First-principles data

Task: estimate the HSE06-D3(BJ)//r²SCAN+rVV10 with a ωB97M-V cluster correction result for the reaction (O)2Al(OiPr)* + H2O → (O)2Al(OH)* + iPrOH (co-reactant's ligand exchange; following O-H* + AlMe2(OiPr) → O-AlMe(OiPr)* + CH4 and then O-H* + O-AlMe(OiPr)* → (O)2Al(OiPr)* + CH4; the grafted Al is bonded to two O, one OH and one Si of the surface) on a-SiO2 surface with an areal OH density of 4.1 × 10¹⁴ cm⁻² (1.45 nm² cell) (remark: not checked against measurements; includes a rearrangement of the surface; one patch of a glass that a learned potential made).
Answer: reactant adsorption energy (negative if bound) -1.24 eV

Q: What does HSE06-D3(BJ)//r²SCAN+rVV10 give for the etch step (*Si)3Si• + IF5(g) → (*Si)3SiF + IF4(g) (the dangling bond taking F from IF5) on H/Si(111) at a coverage of one H on every top-layer Si atom (1.15 nm² cell) (remark: not checked against measurements)?
A: The reactant adsorption energy (negative if bound) is -0.42 eV and the overall reaction energy (isolated reactants to isolated products) is -1.73 eV.

Task: estimate the rev-vdW-DF2//r²SCAN+rVV10 result for the etch step (*N)SiF3 + Cl2(g) → *NCl + SiClF3(g) (Cl2 breaking the last Si-N back bond; once the site has reacted with 2 HF; the site also has a dative bond) on β-Si3N4(0001) with surface group densities of 6.0 nm⁻² for NH2 and 6.0 nm⁻² for NH (1.50 nm² cell) (remark: not checked against measurements; the reference surface relaxed to a lower form).
Answer: reactant adsorption energy (negative if bound) -0.37 eV

Task: estimate the r²SCAN+rVV10 result for the etch step (*Ge)(*GeH)2Ge(NH2) + HF(g) → (*Ge)(*GeH)GeF(NH2) + *GeH2 (HF breaking the Ge-Ge chain bond) on H/Ge(110) at a coverage of one H on every top-layer Ge atom (1.36 nm² cell) (remark: not checked against measurements).
Answer: reactant adsorption energy (negative if bound) -0.63 eV, relative energy of the product (separated reactants = 0) 0.70 eV and reaction energy E_rxn of product formation at the best site located, referenced to infinitely separated reactants 0.51 eV